Computed values

When NiFe2Se4(001) (space group C2/m) (10.4 Å film) is calculated with DFT (r2SCAN) (remark: doubtful), the work function is 5.11 eV.
When a (11-20) slab of LiCrSe2 (about 7 Å thick ({110} on the underlying cubic axes), with K for the outermost Li) is calculated with WC, the work function is 3.08 eV.
When the (010) surface of BaRu2Ge2 (space group Fddd) (10.5 Å film) is calculated with hybrid DFT (HSE06), the work function is 3.81 eV.
When a (10-10) slab of Mg3RhCu2In3 (about 13 Å thick (on the ordered crystal's own axes)) is calculated with DFT-PBEsol, the work function is 4.11 eV.
When SrCaAu2Ga2(11-20) (space group P-3m1) (4.6 Å film) is calculated with HISS, the work function is 3.37 eV.
When a (100) slab of AgCu4Al2 (about 8 Å thick (on the ordered crystal's own axes), with Ir for the outermost Ag) is calculated with optB88-vdW, the work function is 4.61 eV.
We ran hybrid DFT (HSE06) on Ba2Pt6SiAs(11-20) (space group R-3m) (10.0 Å film) and found that its work function is 4.25 eV.
We ran DFT (r2SCAN) on Ru2Rh3Pt4(001) (space group C2/m) (11.6 Å film) and found that its work function is 5.36 eV.
We ran HISS on Zr6GeBi2(10-10) (space group P-62m) (6.6 Å film) and found that its work function is 3.68 eV.
When a (001) slab of YIr4Ga6 (about 9 Å thick (on the ordered crystal's own axes), with Cd for the outermost Ga) is calculated with DFT (r2SCAN), the work function is 4.04 eV.
We ran DFT (r2SCAN) on Hf3Cu(110) (space group P4/mmm) (8.8 Å film) and found that its work function is 4.01 eV.
We ran DFT (r2SCAN) on Pd4AuZn5(110) (space group P4/mmm) (6.1 Å film) and found that its work function is 4.57 eV.